Simulation summary

[PBEsol+DMFT at 600 K with a fixed double counting] MoTi (No. 221), double counting: fixed, kelvin: 600: magnetic-ion contribution to the states at the poorer edge of the DMFT gap (0 if there is no gap or a wide band sets it) = 0.00 %
[PBEsol+DMFT at 600 K with J = 0.2 eV and a fixed double counting] TiNb3S6 (P6322), j: 0.2, double counting: fixed, bands: pbesol, kelvin: 600: magnetic-ion contribution to the states at the poorer edge of the DMFT gap (0 if there is no gap or a wide band sets it) = 0.00 %